compound; space group; method; result
intermetallic Ir4Al3Sn3; P2/m; r²SCAN; average bond length from Al to its 6 closest atoms 2.705 Å
AlSbO4; C2/m; HSE06; average bond length from Al to its 6 closest atoms 1.926 Å
AlIn2Ga3As2Sb4; C222; r²SCAN; average bond length from Al to its 6 closest atoms 2.923 Å
scandium gallium aluminum oxide (ScGa2AlO6); C2/c; r²SCAN; average bond length from Al to its 6 closest atoms 1.936 Å
aluminum indium phosphide (Al3In5P8); C2/m; r²SCAN; "average bond length from Al to its 6 closest atoms 2.616 Å; average bond length from In to its 6 closest atoms 2.741 Å"